DFT results

crystal & space group & system & functional & remark & result \\
\hline
amorphous mixed oxide of indium, gallium and zinc in the atomic proportions 3:1:1 & - & O atom (neighbours In at 2.09 Å (which has 6 O), In at 2.14 Å (6 O), In at 2.18 Å (6 O), In at 2.48 Å (5 O)), pristine structure from quench run 4, 1 eV line broadening, absolute energy scale set by the measured peak of ZnO & r2SCAN with a full core hole & such values missed their lab check; a learned potential made the glass & onset of the O K-edge absorption (where the cross-section reaches 0.25 Mb) 531.41 eV; centroid of the O K-edge absorption (over 528 to 548 eV) 538.24 eV; peak energy of the O K-edge absorption (1st of 2 peaks) 532.9 eV; peak energy of the O K-edge absorption (2nd of 2 peaks) 537.9 eV \\
aqueous equilibrium [NbO(OH)4(H2O)]⁻ + C4H6O6 ⇌ [NbO(C4H4O6)(OH)2]⁻ + 3 H2O & - & ligand, in any protonation state: L-tartrate & PBE0-D3(BJ)/SMD//B3LYP-D4 with no outer waters & not checked against measurements, and ωB97M-V/SMD's mean absolute error on binding constants is 8.1 log units & log10 of the equilibrium constant at 25 °C 14.0 \\
La,Gd-codoped polar orthorhombic (Pca2_1) HfO2 with La on 3.12% and Gd on 3.12% of the cation sites and compensating vacancies on 1.56% of the O sites & - & 0 GPa, one Hf30LaGdO63 quasirandom supercell, lowest of the unconstrained ferroelectric switching paths found, 32 formula units & r2SCAN+rVV10 & 4f levels left out & volume per cation site (at the transition state) 33.29 Å³; calculated band gap (at the transition state) 4.1 eV \\
dissociation of ReOF4⁻ into ReOF3 and F⁻ in the gas phase & - & - & ωB97M-V//ωB97X-D3(BJ) & not checked against measurements & dissociation energy at 0 K 4.24 eV \\
H-terminated Si(001)-(2×1) with one subsurface P atom directly below the reaction site & - & reaction Si3H8(g) + H* → SiH3* + Si2H6(g) (exchange with a surface group; the molecule's Si atom gives one of its own H atoms to the leaving group, and takes the surface's) at a surface Si atom, 2.36 nm² supercell & r2SCAN+rVV10 & not checked against measurements & adsorption energy before reaction (negative if bound) -0.43 eV \\
amorphous In-Ga-Zn oxide (In:Ga:Zn = 3:1:2) & - & O atom (bonded to 1 In and 2 Ga; 2.82 Å from the defect) at an O vacancy holding two H (charge 0; as two H on metals; the missing O was bonded to 2 In, 1 Ga and 1 Zn; nearest metals In at 2.1 Å, In at 2.1 Å, Ga at 2.3 Å, Zn at 2.8 Å and Ga at 3.3 Å) & HSE06 on r2SCAN geometries & such values missed their lab check; a learned potential made the glass; includes a lasting rearrangement of the glass & quadrupole coupling C_Q of ¹⁷O 5.33 MHz \\
gaseous SBr⁺ & - & triplet, cation of: sulfur monobromide & PBE0-D3(BJ)//ωB97X-D3(BJ) & the singlet is spin-contaminated, so the true gap is probably about twice this & electronic energy of the singlet relative to the triplet 0.28 eV \\
low-density amorphous InGaZnO4 (4.75 g/cm³) & - & O atom (of a hydroxyl; neighbours Zn at 2.00 Å (which has 3 O), Zn at 2.04 Å (5 O); H at 0.968 Å; 0.97 Å from the defect) at interstitial H (charge -1; as a hydroxyl; nearest metals Zn at 2.5 Å, Zn at 2.5 Å, Zn at 3.2 Å, Ga at 3.6 Å and In at 3.6 Å) & LAK on r2SCAN geometries & such values missed their lab check; a learned potential made the glass; metals trap two of the electrons, and in HSE06 such forms are almost never as stable as charge +1 & quadrupole coupling C_Q of ¹⁷O -7.13 MHz; field-gradient asymmetry η 0.31 \\
Sn at the coincidence-type interphase boundary between (111)-oriented Cu and (0001)-oriented, Ta-terminated trigonal Ta2N & - & solute replacing Cu, d = 1.0 Å from the interface plane, solute density 1/0.72 nm⁻², coincidence cell 13:9, twist 13.9°, ε(Ta2N) = -1.2%, -1.2% & r²SCAN & not checked against measurements; an idealized interface, with no sites tried inside the Ta2N & segregation energy from a substitutional site in bulk Cu (negative if bound) -0.14 eV \\
bare W(110) versus amorphous Si3N4 with 4.3 NH2 and 4.3 NH per nm² & - & initial uptake of tetrakis(tert-butoxo)hafnium with no inhibitor, precursor at 10 Pa & transition-state theory on r2SCAN+rVV10 (no better than guessing on published processes) & this method missed its lab check on sticking probabilities; first steps on ideal surfaces, not a film's selectivity; one patch of a glass that a learned potential made; the slab has a lower form; this approach missed its lab check on selectivity; uptake on W(110) may be too high & log10 of the uptake rate on W(110) over that on Si3N4 (150 °C) 0.0; log10 of the uptake rate on W(110) over that on Si3N4 (250 °C) 1.4; log10 of the uptake rate on W(110) over that on Si3N4 (350 °C) 2.8 \\
V_O–N complex near the a-HfO2/a-In2O3 interface & - & 0.0 angstroms inside the HfO2 (amorphous) from interface 1 & TASK & one site in one model; a metastable level in HSE06; includes a wider rearrangement of the stack; the same calculation in HSE06 missed its lab check & transition level above valence band of amorphous In2O3 (+3/+2) 0.95 eV; transition level above valence band of amorphous In2O3 (+2/+1) 1.11 eV \\
wurtzite GaN & P63mc, no. 186 & H–vacancy defect pair (H_i–v_Ga), charge -1, spin 1/2, about C1 symmetry, nucleus: Ga with 4 N at 1.93 to 1.95 Å, 1.93 Å from the atom with the most spin & PBEsol on HSE06 geometries & the isotropic part lacks core polarization & isotropic ⁶⁹Ga hyperfine coupling a -77.9 MHz; axial ⁶⁹Ga hyperfine coupling b (A∥ = a + 2b) 0.69 MHz \\
the aqueous cleavage of the Si-O bond of Si(OSiH3)2F-OSiH3 (a cluster model of SiO2) by NH3 & - & 3 further explicit waters, etchant at 1 mol/L, associative path & PBE0-D3(BJ)/SMD//B3LYP-D4 & this method missed its lab check & Gibbs energy of the reactant complex relative to the separated reactants (25 °C) 37.1 kJ/mol; Gibbs energy of the first transition state relative to the separated reactants (Si-N forms, 25 °C) 62.3 kJ/mol; Gibbs energy of the first intermediate relative to the separated reactants (adduct, 25 °C) 28.7 kJ/mol; Gibbs energy of the second transition state relative to the separated reactants (Si-O forms, 25 °C) 65.5 kJ/mol; Gibbs energy of the second intermediate relative to the separated reactants (adduct, 25 °C) 51.1 kJ/mol; Gibbs energy of the third transition state relative to the separated reactants (3 H transfers, 25 °C) 78.5 kJ/mol \\
CH3C(CH)N(ads) → CH2C(CH)N(ads) + H(ads) on hexagonal MoSi2(10-11) (Si termination) & - & - & rev-vdW-DF2 & - & C-H distance in the transition state (breaking bond) 1.73 Å; magnitude of the transition state's imaginary frequency (rigid slab) 762 cm-1; net Bader charge on the adsorbate in the transition state -2.38 e; zero-point correction to the forward barrier -0.15 eV \\
reaction SeHBr(g) + e⁻ → SeH⁺(g) + Br⁻(g) + e⁻ & - & - & PBE0-D3(BJ)//ωB97X-D3(BJ) & not checked against measurements & thermochemical threshold energy at 0 K 8.67 eV \\
the gas-phase protolysis CrO2Cl2 + HCOOH → CrO2(HCOO)Cl + HCl & - & - & transition-state theory with Eckart tunneling on r2SCAN-D4//ωB97X-D3(BJ) & the same calculation in ωB97M-V missed its lab check on rates & log10 of the rate constant in cm³ molecule⁻¹ s⁻¹ (100 °C, high-pressure limit) -21.7; log10 of the rate constant in cm³ molecule⁻¹ s⁻¹ (200 °C, high-pressure limit) -20.2; log10 of the rate constant in cm³ molecule⁻¹ s⁻¹ (300 °C, high-pressure limit) -19.2; log10 of the rate constant in cm³ molecule⁻¹ s⁻¹ (400 °C, high-pressure limit) -18.5 \\
model 4 of the polar SiO2/4H-SiC interfaces & - & C atom (bonded to 1 O at 1.40 Å and 3 C at 1.63 to 1.67 Å; bonded to the added O; 0.9 Å into the 4H-SiC from the interface at the Si face (0001) of 4H-SiC) at a C dangling bond (backed by three C, a C on a Si site of the top layer) with added OH (charge 0; 0.2 Å into the amorphous SiO2 from the interface at the Si face (0001) of 4H-SiC) in a stack & PBEsol ΔSCF on HSE06 geometries & atoms' shifts narrowly missed their lab check; one small model of the interface & core-level C 1s binding-energy shift (relative to the same atom without the defect) 1.45 eV; initial-state part of the C 1s shift (relative to the same atom without the defect) 1.49 eV; final-state (screening) part of the C 1s shift (relative to the same atom without the defect) -0.04 eV \\
Cu & Fm-3m, no. 225 & vacancy-mediated Si diffusion, on the Cu sublattice, in a pair with one Cu vacancy & r²SCAN & this method missed its lab check on differences between solutes & activation energy of diffusion with equilibrium vacancies 1.79 eV; activation energy of diffusion at a fixed vacancy concentration 0.63 eV \\
Si(001)-(2×1):H surface, apart from the reacting sites & - & reaction C2H2(g) → C2H2* (addition to dangling bonds; one C atom bonds to each site) at the two atoms of one dimer (bare Si and bare Si), 2.36 nm² supercell & r2SCAN+rVV10 & - & zero-point correction to the adsorption energy before reaction 0.01 eV; zero-point correction to the reaction energy (from the separated reactants to the product) 0.14 eV \\
the aqueous cleavage of the Ge-N bond of Ge(OH)3-NHGeH3 (a cluster model of germanium oxynitride) by F⁻ & - & 3 further explicit waters, etchant at 1 mol/L, associative path & LC-ωPBE-D3(BJ)/SMD//B3LYP-D4 & this method missed its lab check; in ωB97M-V/SMD it lies below a neighboring minimum, so is no barrier from that side & Gibbs energy of the third transition state relative to the separated reactants (H transfer, 25 °C) 49.4 kJ/mol \\
gaseous AlMe2(NMe2) & - & name: (dimethylamido)dimethylaluminium & PBE0-D3(BJ)//ωB97X-D3(BJ) & not checked against measurements & adiabatic ionization energy 7.57 eV \\
amorphous mixed oxide of indium, gallium and zinc in the atomic proportions 1:3:6 & - & Zn atom (bonded to 4 O at 1.93 to 2.00 Å), pristine, quenched model 4 & HSE06 on r2SCAN geometries & such values missed their lab check; a learned potential made the glass & quadrupole coupling C_Q of ⁶⁷Zn 8.7 MHz \\
gaseous CH3CHCCCH2 & - & at 10 Pa with 100 Pa N2 as the bath gas & unimolecular rate theory on r2SCAN-D4//PBE0-D3(BJ) & the same calculation in ωB97M-V missed its lab check on main-group rates; faster routes may be missing & log10 of an upper bound on the total one-step unimolecular decomposition rate in s⁻¹ (100 °C) -25.9; log10 of an upper bound on the total one-step unimolecular decomposition rate in s⁻¹ (200 °C) -16.6; log10 of an upper bound on the total one-step unimolecular decomposition rate in s⁻¹ (300 °C) -10.4; log10 of an upper bound on the total one-step unimolecular decomposition rate in s⁻¹ (400 °C) -6.1; temperature at which an upper bound on the total one-step unimolecular decomposition rate reaches 0.01 s⁻¹ 540 °C \\
gas-phase dissociation HfEtCl2 → HfEtCl + Cl & - & - & CCSD(T)//ωB97X-D3(BJ) & not checked against measurements; the spin-orbit correction may lower a closed shell slightly too much & bond dissociation energy at 0 K 5.05 eV \\
an isolated pair of neutral Kr and Sn atoms & - & lowest electronic state found, relative to the separate atoms & scalar-relativistic ωB97M-V & not checked against measurements & interaction energy (0.3 Å apart) 10664.8 eV; interaction energy (0.35 Å apart) 7272.2 eV; interaction energy (0.4 Å apart) 5117.7 eV; interaction energy (0.45 Å apart) 3607.7 eV; interaction energy (0.5 Å apart) 2624.2 eV; interaction energy (0.6 Å apart) 1502.2 eV \\
gas-phase DEA reaction ReBr3 + e⁻ → ReBr2 + Br⁻ & - & - & r2SCAN-D4//ωB97X-D3(BJ) & not checked against measurements & thermochemical threshold energy at 0 K -0.38 eV \\
Ni2B & I4/mcm & - & PBEsol & not checked against measurements & product ρλ of resistivity and mean free path (constant mean free path, along a) 9.18 ×10⁻¹⁶ Ω m²; product ρλ of resistivity and mean free path (constant mean free path, along c) 5.84 ×10⁻¹⁶ Ω m²; product ρλ of resistivity and mean free path (constant mean free path, averaged over directions) 7.71 ×10⁻¹⁶ Ω m² \\
monoclinic O2Zr & P21/c, no. 14 & interstitial H, charge state +1, free-carrier scattering neglected, defect concentration 1 × 10²⁰ cm⁻³, directionally averaged & r2SCAN + T-matrix and Boltzmann transport & this method missed its lab check on dopants that give free carriers; the defect's scattering is probably a little low; the host's anharmonic force constants fit less well than usual & lattice thermal conductivity at 200 K 16.4 W/(m K); lattice thermal conductivity at 400 K 7.76 W/(m K); lattice thermal conductivity at 600 K 5.35 W/(m K) \\
gas-phase DEA reaction C2F3Cl + e⁻ → CFClCF + F⁻ & - & parent molecule: chlorotrifluoroethylene & B2GP-PLYP-D3(BJ)//ωB97X-D3(BJ) & not checked against measurements & thermochemical threshold energy at 0 K 2.02 eV \\
amorphous mixed oxide of indium, gallium and zinc in the atomic proportions 1:1:2 & - & Zn atom (bonded to 4 O; 3.26 Å from the defect) at an O vacancy holding one H (charge +1; as H on metal; the missing O was bonded to 1 In, 1 Ga and 1 Zn; nearest metals Ga at 1.6 Å, In at 2.1 Å, Zn at 2.4 Å, Zn at 3.2 Å and Zn at 3.3 Å) & LAK on r2SCAN geometries & such values missed their lab check; a learned potential made the glass & quadrupole coupling C_Q of ⁶⁷Zn -15.4 MHz \\
indium gallium oxide (amorphous, 1 In per 1 Ga) & - & O atom (of a hydroxyl; neighbours Ga at 1.95 Å (which has 5 O), In at 2.09 Å (6 O), In at 2.49 Å (6 O); H at 0.971 Å; 0.97 Å from the defect) at interstitial H (charge +1; as a hydroxyl; nearest metals Ga at 2.5 Å, Ga at 2.6 Å, In at 2.7 Å, In at 3.0 Å and In at 3.0 Å), 1 eV broadening, energies calibrated against the measured ZnO peak & r2SCAN with half a core hole & such values missed their lab check; a learned potential made the glass & onset of the O K-edge absorption (where the cross-section reaches 0.25 Mb) 534.15 eV; centroid of the O K-edge absorption (over 528 to 548 eV) 540.51 eV; peak energy of the O K-edge absorption (1st of 3 peaks) 537.1 eV; peak energy of the O K-edge absorption (2nd of 3 peaks) 540.8 eV; peak energy of the O K-edge absorption (3rd of 3 peaks) 543.5 eV \\
β-Ga2O3 & C2/m, no. 12 & N–Ge defect pair (N_O–Ge_Ga), charge 0, on the Ga site with 4 O at 1.84 to 1.87 Å and the O site with 4 Ga at 1.87 to 2.07 Å, atom: N with 1 Ge at 1.79 Å and 3 Ga at 1.98 to 2.03 Å, part of the defect & HSE06 ΔSCF on r2SCAN geometries & such values missed their lab check & core-level N 1s binding-energy shift (relative to N on O's site at charge -1) 0.98 eV \\